Computed values

Pt$_{2}$ZrTeSe$_{5}$ [Cm] / MACE-MPA-0 (machine-learned potential) / incompressibility 22 GPa
V [Im-3m], +2% biaxial strain in the (111) plane, other dimensions held / AM05 / electronic density of states near the Fermi level (within about 0.2 eV) 1.816 states/eV per atom / average v$_{F}$ 3.887 10⁵ m/s / strain energy per atom 11.89 meV atom⁻¹ / ⟨σ$_{∥}$⟩ (tension positive) 7.342 GPa
CaScMn2Ge2 [P-3m1] / MACE-MPA-0 (machine-learned potential) / elastic constant C$_{44}$ 33.14 GPa / isotropic Poisson ratio (VRH) 0.200 / longitudinal sound speed in the polycrystalline material 4.774 km s⁻¹ / shear sound speed (polycrystalline) 2.923 km s⁻¹ / Debye characteristic temperature from elastic data 355.5 K
ZrPd$_{5}$Ga [P4/mmm] / PBEsol (remark: without LO-TO splitting) / ω$_{max}$(Γ) 252 cm-1
ZnGa$_{2}$GeO$_{6}$ [R3] / LDA / electron effective mass m* 0.24 m_0
ordered CaHf$_{0.5}$Ti$_{0.5}$O$_{3}$ [I4/m] / GW (G₀W₀@r2SCAN) / calculated band gap E$_{g}$ 4.9 eV
In2Te3 [Cmc21], +1% biaxial strain in the (001) plane / HSE06+D3 / calculated lowest direct bandgap 1.031 eV [measured: unstrained In2Te3 (F-43m): smallest direct gap 1.14 eV (298 K)]
ε-Bi$_{2}$O$_{3}$ / HSE06 / calculated band gap E$_{g}$ 3.3 eV [measured: Bi2O3 (α): band gap 2.85 eV (indirect)]
Nb2Mn3Al [P4/mmm], on the lattice of V2Mn3Al / r2SCAN / average nearest-neighbor distance 2.604 Å / average Nb-site bond length (8 nearest neighbors) 2.644 Å
Zn3V2O8 [R-3m], +1% biaxial strain in the (0001) plane / HSE06 / average volume per atom 11 Å³ per atom
Nb$_{3}$FeCu [Fmmm] / SOGGA (remark: doubtful: it includes the strain energy of another functional's geometry) / formation energy per atom 0.2 eV atom⁻¹
RuAg$_{2}$O$_{2}$F$_{4}$ [C2/m], -3% biaxial strain in the (010) plane, other dimensions held / r2SCAN / calculated lowest direct bandgap 1.020 eV